Computed values

| compound | symmetry | system | functional | result |
|---|---|---|---|---|
| Mg3CuO4 | Pm-3m, No. 221 | - | MACE-MPA-0 (machine-learned potential) | formation energy -2.29 eV/atom |
| Sc2TiMnSi2 | P-4m2, No. 115 | (001)-oriented surface, 7.0 Å film | PBEsol+DMFT | largest lasting moment of a d shell in the paramagnet 1.198 μB; largest instantaneous moment of a d shell 2.283 μB; mass enhancement of the quasiparticles 2.232 |